Q: What does SevenNet-0 (machine-learned potential) give for B2 C1 Hg3 Ru9 in No. 164 (remark: doubtful: it relaxed to a cell whose proportions differ from the given one's by over 8%)?
A: The Γ-point frequency of the computational cell's topmost phonon branch is 574.9 cm^-1 and the mixing energy relative to Ru3HgC and Ru3HgB in the Pm-3m structure is -21.94 meV per atom.

Q: What does r²SCAN give for ordered Si0.375Ge0.625 in No. 215?
A: The Γ-point frequency of the computational cell's topmost phonon branch is 410.8 cm^-1.

Q: What does PET-OMat-S+D3(BJ) (machine-learned potential) give for Hg4Te3S in P-43m?
A: The Γ-point frequency of the computational cell's topmost phonon branch is 214.1 cm^-1 and the mixing energy relative to HgTe and HgS in the F-43m structure is 13.59 meV per atom.

Task: estimate the PBE+D4 result for B4 P1 Sb3 in No. 215.
Answer: Γ-point frequency of the computational cell's topmost phonon branch 672.0 cm^-1 and mixing energy relative to BP and BSb in the F-43m structure 93.33 meV per atom